First-principles data

compound  space group  functional  result
Cu2NiGaS4  #121  r2SCAN meta-GGA  N_3d(EF) of Cu in states/(eV·Cu atom) 0.36; N_3d(EF) of Ni in states/(eV·Ni atom) 0.72; N_4s(EF) of Ga in states/(eV·Ga atom) 0.009; N_4p(EF) of Ga in states/(eV·Ga atom) 0.036; N_3p(EF) of S in states/(eV·S atom) 0.33
Sr3IrAg  C2/m  r2SCAN meta-GGA  N_4d(EF) of Sr in states/(eV·Sr atom) 0.50; N_5d(EF) of Ir in states/(eV·Ir atom) 0.37; N_4d(EF) of Ag in states/(eV·Ag atom) 0.016
Sc2ZrAuN  P4/mmm  r2SCAN meta-GGA  N_3d(EF) of Sc in states/(eV·Sc atom) 0.70; N_4d(EF) of Zr in states/(eV·Zr atom) 0.80; N_5d(EF) of Au in states/(eV·Au atom) 0.12; N_2p(EF) of N in states/(eV·N atom) 0.024
LaHfPd2  #123  r2SCAN meta-GGA  N_5d(EF) of La in states/(eV·La atom) 1.04; N_4f(EF) of La in states/(eV·La atom) 0.12; N_5d(EF) of Hf in states/(eV·Hf atom) 0.79; N_4d(EF) of Pd in states/(eV·Pd atom) 0.17